At the DFT-LDA level, NbWO₄ [No. 119] (+1.5% uniaxial strain along [100]) shows a density of states within about 0.2 eV of the Fermi level of 0.232 states/eV per atom, an energy relative to the unstrained cell of 5.454 meV/atom and a uniaxial stress, positive in tension of 10.78 GPa.
At the DFT (PBE) level, Ru₄Ir [No. 8] (+3% uniaxial strain along [010], other dimensions held) shows a density of states within about 0.2 eV of the Fermi level of 0.820 states/eV per atom.
According to r2SCAN+D3(BJ), indium monotelluride [No. 225] has a density of states within about 0.2 eV of the Fermi level of 0.460 states/eV per atom and a mean Fermi velocity of 9.870 10⁵ m/s.
At the r2SCAN meta-GGA level, cubic SrRuO3 [Pm-3m] (remark: not the ground state) shows a density of states within about 0.2 eV of the Fermi level of 0.239 states/eV per atom and a spin polarisation near the Fermi level of -61.08 %.
In the lab, Mo (Im-3m) shows a shear modulus of 117 GPa (297 K), a Young's modulus of 325 GPa (bcc), a C11 of 460 GPa (single crystal, 293 K, ultrasonic) and a C12 of 172.4 GPa (single crystal, 298 K, adiabatic). At the DFT-LDA level, molybdenum [No. 229] shows a density of states within about 0.2 eV of the Fermi level of 0.619 states/eV per atom, a mean Fermi velocity of 8.157 10⁵ m/s, a shear modulus (Hill average) of 128.7 GPa, a Young's modulus (Hill average) of 336.5 GPa, an elastic constant C11 of 511.6 GPa and an elastic constant C12 of 180.6 GPa.
At the rSCAN level, a 2D slab of Ga₂Se₂Te shows a density of states within about 0.2 eV of the Fermi level of 0.232 states/eV per atom.
According to DFT-LDA, InSbTe₃ [No. 71] (at 2 GPa) (remark: doubtful) has a density of states within about 0.2 eV of the Fermi level of 0.351 states/eV per atom.
According to DFT-LDA, BiI [Fm-3m] has a density of states within about 0.2 eV of the Fermi level of 0.779 states/eV per atom, a mean Fermi velocity of 11.19 10⁵ m/s and an energy relative to the C2/m structure of 510.8 meV/atom.
At the revTPSS level, AgGaOSe [No. 160] (on the lattice of AgGaOS) shows a density of states within about 0.2 eV of the Fermi level of 0.205 states/eV per atom.
At the revTPSS level, ZrNi [Pm-3m] shows a density of states within about 0.2 eV of the Fermi level of 1.155 states/eV per atom and a mean Fermi velocity of 4.281 10⁵ m/s.
According to r2SCAN+rVV10, PbSiAs₂ [No. 160] has a density of states within about 0.2 eV of the Fermi level of 0.094 states/eV per atom.
According to DFT (PBE), W₃Ru [No. 10] has a density of states within about 0.2 eV of the Fermi level of 0.881 states/eV per atom and a mean Fermi velocity of 4.380 10⁵ m/s.
At the DFT-LDA level, Sn2SbTaO6 [Pmm2] shows a density of states within about 0.2 eV of the Fermi level of 0.228 states/eV per atom.
At the r2SCAN meta-GGA level, MgAl [Fd-3m] shows a density of states within about 0.2 eV of the Fermi level of 0.410 states/eV per atom and a mean Fermi velocity of 10.49 10⁵ m/s.
At the DFT (PBE) level, Co₂PdNiGe₄ [No. 6] (-1% uniaxial strain along [010]) shows a density of states within about 0.2 eV of the Fermi level of 0.337 states/eV per atom.
According to DFT (PBE), FePtNi [No. 44] has a density of states within about 0.2 eV of the Fermi level of 0.810 states/eV per atom, a mean Fermi velocity of 3.481 10⁵ m/s, a spin polarisation near the Fermi level of -48.38 % and a largest spin moment on one atom of 2.890 μB.
According to MS2, CdGeNSb [No. 156] (on the lattice of CdTiNSb) (remark: doubtful) has a density of states within about 0.2 eV of the Fermi level of 0.043 states/eV per atom.
At the DFT (PBEsol) level, Fe₄Co₃Pt [No. 65] (+1% uniaxial strain along [010]) shows a density of states within about 0.2 eV of the Fermi level of 0.890 states/eV per atom, a spin polarisation near the Fermi level of -60.20 %, a largest spin moment on one atom of 2.727 μB, an energy relative to the unstrained cell of 0.524 meV/atom and a uniaxial stress, positive in tension of 1.283 GPa.
At the DFT (PBEsol) level, TiMoSi4 [F222] (+2% uniaxial strain along [100]) shows a density of states within about 0.2 eV of the Fermi level of 0.391 states/eV per atom, an energy relative to the unstrained cell of 5.968 meV/atom and a uniaxial stress, positive in tension of 7.133 GPa.
At the AM05 level, Ni₄GeSi₃ [No. 146] (-3% biaxial strain in the (0001) plane, other dimensions held) shows a density of states within about 0.2 eV of the Fermi level of 0.353 states/eV per atom.
According to RPBE, BaLaZn2Ge2 [P-6m2] has a density of states within about 0.2 eV of the Fermi level of 0.433 states/eV per atom.
At the revPBE level, AgSn [No. 166] (on the lattice of AgAl) shows a density of states within about 0.2 eV of the Fermi level of 0.302 states/eV per atom.
At the vdW-DF-cx level, LiCrNBr [P-6m2] (at 4 GPa) shows a density of states within about 0.2 eV of the Fermi level of 0.447 states/eV per atom, a spin polarisation near the Fermi level of 83.39 % and a largest spin moment on one atom of 2.134 μB.
According to GFN1-xTB (tight binding), 3R-NbS2 [R3m] has a density of states within about 0.2 eV of the Fermi level of 1.393 states/eV per atom and a mean Fermi velocity of 1.165 10⁵ m/s.
According to r2SCAN+D3(BJ), Li₂CuBi [No. 225] (at 16 GPa) has a density of states within about 0.2 eV of the Fermi level of 0.258 states/eV per atom and a mean Fermi velocity of 8.357 10⁵ m/s.
At the r2SCAN meta-GGA level, TiYAl2O6 [P-3m1] (remark: doubtful: the average over energy may be far from the value at the Fermi level itself, and can even change the other way) shows a density of states within about 0.2 eV of the Fermi level of 0.252 states/eV per atom.
At the RPBE level, GePbC₂ [No. 160] shows a density of states within about 0.2 eV of the Fermi level of 0.327 states/eV per atom and a mean Fermi velocity of 6.352 10⁵ m/s.
At the DFT (PBE) level, LaPd2Ge2 [I4/mmm] (at 6 GPa) shows a density of states within about 0.2 eV of the Fermi level of 0.545 states/eV per atom.
According to LDA+SOC, fcc platinum (at 15 GPa) has a density of states within about 0.2 eV of the Fermi level of 1.535 states/eV per atom and a mean Fermi velocity of 4.210 10⁵ m/s.
At the DFT (PBE) level, Ru₅Pt₃ [No. 25] (+1% uniaxial strain along [100]) shows a density of states within about 0.2 eV of the Fermi level of 1.193 states/eV per atom, an energy relative to the unstrained cell of 1.460 meV/atom and a uniaxial stress, positive in tension of 3.161 GPa.
At the DFT-LDA level, CoCu [No. 65] (at 5 GPa) shows a density of states within about 0.2 eV of the Fermi level of 0.975 states/eV per atom, a mean Fermi velocity of 3.353 10⁵ m/s, a spin polarisation near the Fermi level of -67.42 % and a largest spin moment on one atom of 1.610 μB.
According to MS2, Fe₃Ni [No. 221] (on the lattice of Fe3Pt) has a density of states within about 0.2 eV of the Fermi level of 1.083 states/eV per atom, a mean Fermi velocity of 2.924 10⁵ m/s, a spin polarisation near the Fermi level of -73.79 % and a largest spin moment on one atom of 2.833 μB.